At the HSE level, Rb5AlO4 (P21/c) shows a calculated E_g of 2.92 eV.
According to r²SCAN, Ba2SrC4N2 (P21/c) has a calculated E_g of 2.43 eV.
According to HSE, LiHfFeAs (F-43m) has a calculated E_g of 1.44 eV.
At the TASK level, AgAlGeSe4 (I-4) shows a calculated E_g of 2.24 eV. Experiment gives AgAlGeSe4 (phase not stated) a band gap of 2.02 eV.
According to HSE, YMnNbO6 (Cm) has a calculated E_g of 2.70 eV.
According to r2SCAN+rVV10, Cs2CaGeCl6 (Fm-3m) has a calculated E_g of 4.08 eV.
At the r2SCAN0 level, Cs6Lu8O12(O2)3 (P-1) shows a calculated E_g of 4.19 eV.
At the r²SCAN level, CsCl-type zirconium cobalt shows a calculated E_g of 0.00 eV.